First-principles data

DD-PBE0 on HSE06 geometries predicts that phosphorus incorporated on the gallium sublattice (P(Ga)) in GaAs (charge +1, spin 1/2, about C3v symmetry, nucleus: As with 1 P at 2.42 Å and 3 Ga at 2.50 Å, 3.96 Å from the atom with the most spin) (remark: rough, as it's sensitive to the k-mesh; the isotropic part lacks core polarization) has a ⁷⁵As isotropic hyperfine coupling constant a_iso of 45.9 MHz and a b(⁷⁵As) (anisotropic hf term, A∥ = a + 2b) of 25.7 MHz.